Compound, Symmetry, Case, Theory, Result
C16H11ClO, P1, "+1% biaxial strain in the (001) plane, other dimensions held", HSE06+D3(BJ), calculated min. direct gap 3.083 eV; harmonic mean of the directional hole effective masses 2.775 m₀
Pd5PbAs, P4/mmm, -, PET-MAD-S 1.6 (machine-learned potential), bulk modulus K 127 GPa
Mo4Ir3Ni3, P3m1, -, optPBE-vdW, DOS within ~0.2 eV of E_F 1.243 states/eV per atom; spin polarization around the Fermi energy -2.36 %; maximum spin magnetic moment on a single atom 0.185 μ_B
ordered YAs₀.₅Sb₀.₅, R3̄m, -, SevenNet-l3i5 (machine-learned potential), softest optical mode frequency at q = 0 (negative if unstable) 103.9 cm-1